Compound	Space group	Case	Method	Remark	Result
TiAl3	I4/mmm	He migration by the interstitial mechanism	r2SCAN+rVV10 on rescaled r2SCAN geometries	not checked against measurements	diffusion barrier in the (001) plane without zero-point correction 0.74 eV; migration energy Em within the (001) plane including r2SCAN ZPE 0.69 eV
NbB2	P6/mmm	O migration by the interstitial mechanism	DFT (r2SCAN)	not checked against measurements; the real crystal is probably full of vacancies, unlike this ideal one	diffusion barrier in the (001) plane without zero-point correction 0.97 eV; ZPE-corrected diffusion barrier in the (001) plane 0.93 eV